First-principles data

Within PBEsol, the band of the antisymmetric deformation of CH3 bonded to two Rh (the higher in wavenumber of 2 such; one mode per cell) at the reacting site after the step OMe* → O* + CH3* (earlier: OMe is adsorbed alone) on clean Rh(111) surface (cell area 1.0 nm²) (remark: not checked against measurements; the product may have lower forms) is found to have an IR intensity per cell from the dynamic dipole normal to the surface of 0.5 km/mol. Co on Ti's site in rutile TiO2 (P42/mnm) (net spin 3 μB at charge +2 and 2 μB at charge +1) was studied in DD-r2SCAN (remark: the same atoms are lower as another defect; one charge is never the lowest (negative U); depends on the cell's size; such values missed their lab check), where its vertical emission energy for radiative capture of an electron by the defect in charge state +2 equals 1.74 eV. Zr on Si's site next to Zr on Si's site in α-quartz SiO2 (P3221) (charge -1, spin 1/2, about C1 symmetry, nucleus: Zr with 4 O at 1.97 to 1.99 Å, part of the defect and with the most spin) was studied in PBEsol on HSE06 geometries (remark: not checked against measurements; a lower, rearranged state exists), where its quadrupole interaction constant eQV_zz/h for zirconium-91 equals 54.5 MHz. A vacancy on the zinc sublattice in zinc-blende ZnS (F-43m) (overall spin moment 1 μB when the defect charge is +1, 0 μB when it is 0) was studied in HISS (remark: such values missed their lab check), where its E_rel (q = +1, from the q = 0 geometry) equals 0.47 eV, its Huang–Rhys factor in charge state +1, starting from the geometry of charge state 0 equals 25, its effective phonon frequency ħΩ for charge state +1 in the +1/0 configuration coordinate diagram equals 17 meV, its E_rel (q = 0, from the q = +1 geometry) equals 0.61 eV, its Huang–Rhys factor in charge state 0, starting from the geometry of charge state +1 equals 31 and its effective phonon frequency ħΩ for charge state 0 in the +1/0 configuration coordinate diagram equals 18 meV.